Sc3Al2N5 in I4/mmm, #139 by PET-OMat-S+D3(BJ) (machine-learned potential) -> heat of formation -1.7 eV/atom
double perovskite LiLa2TaO6 by optB88-vdW (remark: doubtful: it includes the strain energy of another functional's geometry) -> heat of formation -3.6 eV/atom
InSc2N3 in P-3m1, #164 by PET-MAD-S 1.6+D3(BJ) (machine-learned potential) -> heat of formation -1.5 eV/atom
MgZnO2 in Cm, #8, ordered Cm structure with 44% unlike-atom pairs by PBE+D3(BJ) (remark: doubtful: it includes the strain energy of another functional's geometry) -> heat of formation -2.1 eV/atom
TaIrO4 in P21/c, #14 by DFT (PBE) -> heat of formation -1.7 eV/atom
NbMoO5 in I4mm, #107 by DFT-LDA (remark: doubtful: it includes the strain energy of another functional's geometry) -> heat of formation -2.4 eV/atom
As2FeAlS6 in R3m by DFT (PBEsol) -> heat of formation -0.2 eV/atom
PbCaZr2O6 in P4/mmm, #123 by DFT-LDA -> heat of formation -3.1 eV/atom
SnIn in Fd-3m, #227 by DFT (PBE) (remark: doubtful: it includes the strain energy of another functional's geometry) -> heat of formation 0.0 eV/atom
TiVO4 in Pmn21, #31 by DFT (PBE) -> heat of formation -2.7 eV/atom
Li4TiCr3O8 in C2/m, #12 by PBE+U -> heat of formation -2.5 eV/atom
RuFe2Pd in P4/mmm, #123 by DFT (PBEsol) (remark: doubtful) -> heat of formation 0.2 eV/atom